Relaxed structures from a DFT study of La on Hf's site next to interstitial H in HfO2 (P21/c)

They can include metastable forms, forms that only their symmetry keeps from distorting, and reference structures, such as a clean host or a free molecule. Many lattices were held, and may come from another functional. Learned potentials proposed many of the starting structures, and made any amorphous part.

A supercell with the defect (1 H, 31 Hf, 1 La and 64 O atoms), relaxed in r2SCAN:
97
Lattice="1.7293 0 -10.4475 9.3624 0 5.2101 -5.1136 -10.3633 0.0068" pbc="T T T"
Hf 0.391 -2.378 -9.376
O -1.333 -8.481 -9.273
Hf -2.575 -10.221 -8.857
H -1.697 -7.689 -8.833
O 4.366 -0.766 -8.718
O -0.765 -6.059 -8.64
O 1.085 -9.004 -7.908
O 1.026 -3.828 -7.936
O 1.569 -6.482 -7.708
O 1.534 -1.332 -7.734
O 3.332 -4.314 -7.005
O -1.822 -9.578 -6.92
Hf 5.046 -5.363 -6.76
Hf 5.07 -0.199 -6.751
Hf -0.038 -5.401 -6.734
Hf 2.198 -7.996 -6.288
Hf 2.169 -2.803 -6.299
Hf 7.297 -2.791 -6.342
O 3.93 -6.94 -6.057
O 3.933 -1.767 -6.096
O -1.201 -6.935 -6.03
O 5.737 -3.879 -5.362
O 0.594 -9.107 -5.32
O 0.612 -3.936 -5.329
O 5.675 -9.195 -5.215
O 1.107 -6.436 -5.117
O 6.114 -6.324 -5.057
O 1.107 -1.271 -5.128
O 6.232 -1.237 -5.145
O 2.892 -8.61 -4.387
O 2.924 -3.444 -4.41
O 8.034 -3.44 -4.424
O -2.238 -8.589 -4.321
Hf 4.671 -2.385 -4.174
Hf -0.471 -7.554 -4.126
Hf 4.644 -7.564 -4.131
Hf -0.466 -2.377 -4.137
Hf -3.356 -10.195 -3.701
Hf 1.744 -10.154 -3.705
Hf 1.764 -4.971 -3.703
Hf 6.859 -4.929 -3.698
O 3.54 -0.851 -3.512
O 8.604 -0.841 -3.451
O -1.661 -6.051 -3.401
O 3.486 -6.036 -3.432
O 0.175 -9.03 -2.712
O 5.276 -9.019 -2.681
O 5.291 -3.857 -2.731
O 0.207 -3.84 -2.735
O 0.678 -6.518 -2.521
O 5.817 -6.543 -2.507
O 0.677 -1.362 -2.515
O 5.823 -1.364 -2.537
O -2.625 -9.756 -1.783
O 2.465 -9.527 -1.786
O 2.478 -4.364 -1.778
O 7.602 -4.329 -1.792
Hf 4.255 -0.247 -1.556
Hf 4.228 -5.409 -1.538
Hf -0.848 -5.344 -1.542
Hf 9.309 -0.205 -1.529
Hf 1.311 -7.986 -1.098
Hf 1.349 -2.798 -1.097
Hf 6.434 -2.81 -1.09
Hf 6.403 -7.999 -1.048
O 3.067 -6.953 -0.854
O 3.122 -1.819 -0.868
O 8.165 -1.742 -0.832
O -1.793 -6.87 -0.705
O -0.274 -9.106 -0.086
O 4.852 -9.123 -0.119
O -0.242 -3.91 -0.11
O 4.865 -3.93 -0.115
O 0.413 -6.397 0.138
O 5.356 -6.436 0.072
O 0.27 -1.289 0.108
O 5.383 -1.252 0.096
O 2.023 -8.623 0.812
O 2.061 -3.393 0.835
O 7.178 -3.445 0.805
Hf 3.749 -7.55 1.059
Hf -1.111 -7.487 1.135
Hf 3.798 -2.345 1.073
Hf 0.901 -10.161 1.542
Hf 5.979 -4.951 1.5
Hf 0.908 -4.909 1.526
O 2.556 -6.034 1.792
O 7.716 -0.883 1.792
O 4.349 -9.104 2.387
O 4.426 -3.789 2.49
O 4.802 -6.368 2.567
O 4.916 -1.309 2.704
O 1.637 -9.518 3.448
O 6.727 -4.34 3.423
Hf 8.489 -0.209 3.693
La 5.645 -7.894 4.035
O 7.31 -1.738 4.387

A supercell with the defect (1 H, 31 Hf, 1 La and 64 O atoms), relaxed in HSE06:
97
Lattice="1.7293 0 -10.4475 9.3624 0 5.2101 -5.1136 -10.3633 0.0068" pbc="T T T"
Hf 0.386 -2.38 -9.376
O -1.324 -8.495 -9.295
Hf -2.578 -10.223 -8.852
H -1.683 -7.71 -8.844
O 4.351 -0.788 -8.696
O -0.781 -6.082 -8.611
O 1.098 -9.003 -7.917
O 1.04 -3.829 -7.943
O 1.557 -6.479 -7.701
O 1.525 -1.326 -7.724
O 3.348 -4.292 -7.027
O -1.81 -9.555 -6.941
Hf 5.041 -5.364 -6.759
Hf 5.065 -0.199 -6.751
Hf -0.044 -5.402 -6.732
Hf 2.201 -7.996 -6.288
Hf 2.173 -2.804 -6.298
Hf 7.301 -2.79 -6.344
O 3.92 -1.746 -6.075
O -1.216 -6.911 -6.004
O 3.916 -6.92 -6.037
O 5.748 -3.877 -5.371
O 0.605 -9.105 -5.33
O 0.622 -3.934 -5.336
O 5.686 -9.195 -5.219
O 1.095 -6.438 -5.109
O 6.108 -6.327 -5.051
O 1.097 -1.276 -5.118
O 6.221 -1.239 -5.138
O 2.904 -8.629 -4.407
O 2.939 -3.47 -4.434
O 8.048 -3.463 -4.447
O -2.223 -8.614 -4.346
Hf 4.669 -2.387 -4.177
Hf -0.476 -7.554 -4.126
Hf 4.641 -7.563 -4.13
Hf -0.472 -2.377 -4.136
Hf -3.351 -10.195 -3.699
Hf 1.75 -10.154 -3.706
Hf 1.767 -4.97 -3.703
Hf 6.864 -4.932 -3.7
O 3.524 -0.883 -3.489
O -1.68 -6.077 -3.376
O 3.472 -6.057 -3.412
O 8.594 -0.861 -3.431
O 0.187 -9.035 -2.722
O 5.282 -9.021 -2.685
O 5.302 -3.862 -2.741
O 0.217 -3.841 -2.744
O 0.664 -6.516 -2.512
O 5.804 -6.541 -2.499
O 0.666 -1.358 -2.503
O 5.815 -1.364 -2.532
O -2.602 -9.726 -1.809
O 2.477 -9.51 -1.805
O 2.491 -4.343 -1.8
O 7.616 -4.307 -1.813
Hf 4.253 -0.25 -1.56
Hf 4.225 -5.41 -1.539
Hf -0.855 -5.343 -1.545
Hf 9.304 -0.205 -1.527
Hf 1.317 -7.987 -1.098
Hf 1.352 -2.799 -1.096
Hf 6.44 -2.811 -1.09
Hf 6.405 -7.999 -1.047
O 3.056 -6.933 -0.834
O 3.105 -1.793 -0.847
O 8.152 -1.721 -0.81
O -1.826 -6.823 -0.671
O -0.267 -9.096 -0.097
O 4.862 -9.122 -0.125
O -0.231 -3.911 -0.118
O 4.877 -3.928 -0.124
O 0.406 -6.406 0.148
O 5.344 -6.44 0.08
O 0.259 -1.293 0.119
O 5.373 -1.251 0.102
O 2.038 -8.644 0.791
O 7.192 -3.467 0.782
O 2.076 -3.416 0.814
Hf -1.113 -7.48 1.135
Hf 3.746 -7.549 1.06
Hf 3.793 -2.341 1.073
Hf 0.905 -10.159 1.542
Hf 0.915 -4.91 1.525
Hf 5.98 -4.949 1.5
O 2.546 -6.055 1.813
O 7.703 -0.902 1.813
O 4.362 -9.105 2.383
O 4.438 -3.787 2.481
O 4.798 -6.364 2.576
O 4.906 -1.304 2.711
O 1.65 -9.498 3.43
O 6.743 -4.31 3.395
Hf 8.484 -0.21 3.695
La 5.643 -7.895 4.037
O 7.297 -1.718 4.408

A supercell with the defect (1 H, 31 Hf, 1 La and 64 O atoms), relaxed in PBEsol:
97
Lattice="1.7293 0 -10.4475 9.3624 0 5.2101 -5.1136 -10.3633 0.0068" pbc="T T T"
Hf 0.394 -2.372 -9.375
O -1.335 -8.476 -9.278
Hf -2.574 -10.212 -8.856
H -1.674 -7.649 -8.838
O 4.364 -0.769 -8.712
O -0.775 -6.074 -8.636
O 1.085 -9.006 -7.908
O 1.025 -3.828 -7.934
O 1.569 -6.481 -7.71
O 1.535 -1.331 -7.734
O 3.336 -4.311 -7.008
O -1.819 -9.576 -6.924
Hf 5.047 -5.368 -6.76
Hf -0.036 -5.407 -6.734
Hf 5.072 -0.205 -6.749
Hf 2.196 -8.001 -6.289
Hf 2.166 -2.807 -6.299
Hf 7.297 -2.797 -6.342
O 3.926 -6.938 -6.054
O 3.928 -1.765 -6.09
O -1.204 -6.934 -6.028
O 5.738 -3.882 -5.359
O 0.595 -9.108 -5.32
O 0.611 -3.938 -5.327
O 5.677 -9.193 -5.216
O 1.106 -6.436 -5.119
O 6.114 -6.327 -5.061
O 1.106 -1.271 -5.128
O 6.231 -1.239 -5.146
O 2.895 -8.612 -4.389
O 2.926 -3.446 -4.413
O 8.039 -3.444 -4.426
O -2.233 -8.593 -4.328
Hf 4.672 -2.381 -4.173
Hf 4.646 -7.56 -4.129
Hf -0.469 -7.55 -4.126
Hf -0.465 -2.373 -4.136
Hf -3.359 -10.188 -3.7
Hf 1.742 -10.15 -3.705
Hf 1.761 -4.966 -3.703
Hf 6.856 -4.925 -3.699
O 3.534 -0.854 -3.506
O -1.66 -6.05 -3.401
O 3.482 -6.037 -3.428
O 8.602 -0.842 -3.448
O 0.177 -9.031 -2.712
O 5.275 -9.018 -2.679
O 5.291 -3.857 -2.729
O 0.208 -3.838 -2.733
O 0.678 -6.52 -2.522
O 5.814 -6.543 -2.509
O 0.676 -1.361 -2.515
O 5.822 -1.365 -2.538
O -2.623 -9.745 -1.788
O 2.468 -9.527 -1.787
O 2.481 -4.362 -1.781
O 7.605 -4.328 -1.796
Hf 4.255 -0.251 -1.557
Hf -0.846 -5.352 -1.54
Hf 4.23 -5.414 -1.537
Hf 9.312 -0.211 -1.528
Hf 1.31 -7.991 -1.099
Hf 6.402 -8.003 -1.051
Hf 1.345 -2.803 -1.097
Hf 6.431 -2.815 -1.09
O 3.064 -6.951 -0.851
O 3.116 -1.813 -0.863
O 8.162 -1.741 -0.83
O -1.802 -6.876 -0.707
O -0.272 -9.107 -0.086
O 4.852 -9.124 -0.115
O -0.242 -3.91 -0.108
O 4.865 -3.931 -0.114
O 0.41 -6.394 0.133
O 5.356 -6.436 0.073
O 0.27 -1.287 0.108
O 5.382 -1.251 0.095
O 2.024 -8.621 0.812
O 2.064 -3.395 0.832
O 7.179 -3.445 0.803
Hf -1.108 -7.49 1.132
Hf 3.753 -7.546 1.061
Hf 3.8 -2.341 1.074
Hf 0.9 -10.157 1.542
Hf 0.906 -4.904 1.525
Hf 5.978 -4.948 1.501
O 2.554 -6.037 1.795
O 7.715 -0.883 1.794
O 4.35 -9.101 2.391
O 4.428 -3.791 2.492
O 4.805 -6.374 2.569
O 4.916 -1.312 2.704
O 1.64 -9.518 3.447
O 6.731 -4.34 3.421
Hf 8.492 -0.214 3.695
La 5.635 -7.901 4.043
O 7.307 -1.736 4.39

A supercell with the defect (1 H, 31 Hf, 1 La and 64 O atoms), relaxed in RPBE:
97
Lattice="1.7293 0 -10.4475 9.3624 0 5.2101 -5.1136 -10.3633 0.0068" pbc="T T T"
Hf 0.394 -2.375 -9.377
O -1.353 -8.445 -9.238
Hf -2.57 -10.218 -8.859
H -1.724 -7.637 -8.821
O 4.393 -0.721 -8.758
O -0.734 -6.016 -8.701
O 1.069 -9.001 -7.9
O 1.007 -3.822 -7.923
O 1.588 -6.487 -7.719
O 1.547 -1.339 -7.744
O 3.303 -4.359 -6.958
O -1.845 -9.619 -6.882
Hf 5.053 -5.365 -6.761
Hf 5.074 -0.199 -6.752
Hf -0.033 -5.402 -6.74
Hf 2.196 -7.995 -6.288
Hf 2.166 -2.801 -6.296
Hf 7.296 -2.795 -6.339
O -1.174 -6.978 -6.075
O 3.96 -6.982 -6.097
O 3.956 -1.805 -6.133
O 0.581 -9.112 -5.311
O 0.595 -3.943 -5.318
O 5.721 -3.886 -5.348
O 5.671 -9.191 -5.21
O 6.247 -1.235 -5.156
O 1.122 -6.431 -5.131
O 6.134 -6.326 -5.071
O 1.119 -1.262 -5.137
O 2.894 -3.395 -4.365
O 8.005 -3.393 -4.381
O 2.868 -8.569 -4.348
O -2.264 -8.544 -4.279
Hf 4.67 -2.38 -4.171
Hf -0.467 -7.553 -4.128
Hf 4.649 -7.565 -4.133
Hf -0.463 -2.379 -4.138
Hf -3.358 -10.189 -3.697
Hf 1.74 -10.153 -3.704
Hf 1.759 -4.971 -3.702
Hf 6.854 -4.926 -3.699
O 3.566 -0.797 -3.551
O -1.621 -5.995 -3.453
O 3.514 -5.992 -3.471
O 8.629 -0.798 -3.489
O 0.159 -9.024 -2.702
O 5.264 -9.015 -2.672
O 0.191 -3.837 -2.721
O 5.274 -3.85 -2.719
O 0.7 -6.522 -2.534
O 5.837 -6.548 -2.521
O 0.69 -1.369 -2.527
O 5.833 -1.367 -2.546
O 7.574 -4.374 -1.753
O -2.66 -9.793 -1.739
O 2.436 -9.567 -1.744
O 2.451 -4.405 -1.738
Hf 4.252 -0.243 -1.554
Hf -0.847 -5.352 -1.538
Hf 4.228 -5.409 -1.539
Hf 9.311 -0.206 -1.529
Hf 1.304 -7.985 -1.098
Hf 1.345 -2.798 -1.096
Hf 6.427 -2.81 -1.088
Hf 6.403 -8 -1.049
O 3.09 -6.993 -0.892
O 3.148 -1.862 -0.907
O 8.191 -1.786 -0.872
O -1.729 -6.981 -0.792
O -0.278 -9.128 -0.072
O 4.838 -9.126 -0.105
O -0.26 -3.912 -0.098
O 4.848 -3.937 -0.102
O 0.418 -6.379 0.126
O 5.371 -6.43 0.062
O 0.283 -1.279 0.096
O 5.396 -1.252 0.086
O 1.993 -8.575 0.856
O 7.145 -3.398 0.853
O 2.032 -3.347 0.877
Hf 3.753 -7.551 1.06
Hf -1.108 -7.496 1.125
Hf 3.801 -2.347 1.073
Hf 0.899 -10.163 1.542
Hf 5.98 -4.955 1.501
Hf 0.902 -4.904 1.532
O 2.587 -5.987 1.752
O 7.745 -0.839 1.751
O 4.337 -9.093 2.406
O 4.412 -3.792 2.502
O 4.82 -6.388 2.562
O 4.929 -1.319 2.695
O 1.61 -9.562 3.49
O 6.688 -4.412 3.484
Hf 8.495 -0.206 3.693
La 5.645 -7.897 4.042
O 7.337 -1.784 4.342
